{"compound": "cubic HfRuTe", "space_group": "#216", "method": "PET-MAD-S 1.6 (machine-learned potential)", "bulk modulus [GPa]": 143}
{"compound": "rhombohedral HfMoS4", "space_group": "#160", "method": "rVV10", "bulk modulus [GPa]": 50}
{"compound": "monoclinic Cd5ZnS4Te2", "space_group": "#8", "method": "Stillinger-Weber (force field)", "bulk modulus [GPa]": 59}
{"compound": "orthorhombic ordered Cd0.6Mg0.4S0.2Te0.8", "space_group": "#44", "method": "PBEsol", "bulk modulus [GPa]": 42}
{"compound": "hexagonal TiRhAl2", "space_group": "#187", "method": "PBEsol", "bulk modulus [GPa]": 138}
{"compound": "monoclinic Y4SbP2Se", "space_group": "#10", "method": "MACE-MPA-0 (machine-learned potential)", "bulk modulus [GPa]": 76}
{"compound": "rhombohedral ordered Cd0.75Hg0.25S0.5Se0.5", "space_group": "#160", "method": "Stillinger-Weber (force field)", "bulk modulus [GPa]": 57}
{"compound": "trigonal BaMg2P2O8", "space_group": "#147", "method": "PBEsol", "bulk modulus [GPa]": 74}
{"compound": "tetragonal Ca2IrGaN", "space_group": "#123", "method": "PBEsol", "bulk modulus [GPa]": 88}
{"compound": "NaLi2Lu3S6", "space_group": "C2/m", "method": "PBEsol", "bulk modulus [GPa]": 53}
{"compound": "cubic NiAlP", "space_group": "#216", "method": "SG4", "bulk modulus [GPa]": 151}
{"compound": "tetragonal LaY4Cd", "space_group": "#123", "method": "SevenNet-0 (machine-learned potential)", "bulk modulus [GPa]": 39}
{"compound": "hexagonal CuAg", "space_group": "#191", "method": "HSE06", "bulk modulus [GPa]": 79}
{"compound": "Pb3Bi2S6", "space_group": "R-3m", "method": "rVV10", "bulk modulus [GPa]": 45}
{"compound": "Pd7Au", "space_group": "C2/m", "method": "PET-MAD-S 1.6 (machine-learned potential)", "bulk modulus [GPa]": 158}
{"compound": "rhombohedral YGaO3", "space_group": "#161", "method": "r2SCAN", "bulk modulus [GPa]": 153}
{"compound": "monoclinic Sc5GaN6", "space_group": "#10", "method": "MACE-MPA-0 (machine-learned potential)", "bulk modulus [GPa]": 196}
{"compound": "TaZr2W3C3", "space_group": "P3m1", "method": "PET-OMat-S (machine-learned potential)", "bulk modulus [GPa]": 218}
{"compound": "hexagonal Ti3Zn", "space_group": "#194", "method": "PET-OMat-S (machine-learned potential)", "bulk modulus [GPa]": 103}
{"compound": "monoclinic PbGe2Te3", "space_group": "#8", "method": "PET-OMat-S (machine-learned potential)", "bulk modulus [GPa]": 29}
{"compound": "monoclinic MgSnP2O8", "space_group": "#12", "method": "PBEsol", "bulk modulus [GPa]": 83}
{"compound": "tetragonal Ti2TaAl5", "space_group": "#139", "method": "r2SCAN", "bulk modulus [GPa]": 131}
{"compound": "rhombohedral Ir6Pb5Ge", "space_group": "#155", "method": "PBEsol", "bulk modulus [GPa]": 148}
{"compound": "cubic TiSiO4 (titanium orthosilicate)", "space_group": "#216", "method": "PBEsol", "bulk modulus [GPa]": 117}